Computed values

Ru2InP (Pmmn) | r²SCAN | minimum ruthenium–phosphorus bond distance d_min 2.28 Å | minimum ruthenium–indium bond distance d_min 2.85 Å
Zr3NiAl3Ge2 (P-62m) | r²SCAN | formation energy per atom -0.73 eV atom⁻¹
In5Ga4 (C2/m) | r²SCAN | imaginary part of the interband dielectric function at 0.5 eV 181 | imaginary part of the interband dielectric function at 0.75 eV 138 | imaginary part of the interband dielectric function at 1 eV 92 | imaginary part of the interband dielectric function at 1.25 eV 65 | imaginary part of the interband dielectric function at 1.5 eV 46 | imaginary part of the interband dielectric function at 2 eV 24
TiVRhGa (F-43m) | r²SCAN | ⟨V_Bader⟩(Ti) 10.1 Å3 | ⟨V_Bader⟩(V) 12.1 Å3 | ⟨V_Bader⟩(Rh) 20.7 Å3 | ⟨V_Bader⟩(Ga) 14.7 Å3